First-principles data

Formula  Symmetry  Theory  Result
Mg4PdAg  F-43m  r2SCAN  shortest Mg–Pd distance 2.62 Å; shortest Mg–Ag distance 2.79 Å
orthorhombic K2O4Se  Fddd  r2SCAN  shortest Se–O distance 1.65 Å; shortest K–O distance 2.69 Å
tetragonal ordered Hf0.5Zr0.5Ga  I41md  r2SCAN  dNN(Ga–Ga) 2.52 Å; shortest Hf–Ga distance 2.80 Å; shortest Zr–Ga distance 2.80 Å
triclinic Ag13Sb2  P-1  r2SCAN  dNN(Ag–Ag) 2.85 Å; shortest Ag–Sb distance 2.93 Å
NaTl-type LiZn  Fd-3m  r2SCAN  shortest Li–Zn distance 2.64 Å
trigonal La2S2Se  P-3m1  r2SCAN+rVV10  shortest La–S distance 2.81 Å; shortest La–Se distance 3.26 Å
orthorhombic La6N4Pt  Cmcm  r2SCAN  shortest La–N distance 2.52 Å; shortest La–Pt distance 2.91 Å
cubic AgCaSb  F-43m  r2SCAN+rVV10  shortest Ag–Sb distance 2.93 Å; shortest Ca–Ag distance 2.93 Å
rhombohedral Rh9V2W  R-3m  r2SCAN  shortest V–Rh distance 2.60 Å; dNN(Rh–Rh) 2.66 Å; shortest W–Rh distance 2.67 Å
hexagonal BaF8H6  P-62c  r2SCAN  shortest H–F distance 1.00 Å; shortest Ba–F distance 2.83 Å
trigonal IrNi2Te6  P-31m  r2SCAN+rVV10  shortest Ni–Te distance 2.58 Å; shortest Ir–Te distance 2.64 Å
trigonal Cs3NpSe9U2  P-3m1  r2SCAN+rVV10  shortest U–Se distance 2.70 Å; shortest Np–Se distance 2.77 Å; shortest Cs–Se distance 3.86 Å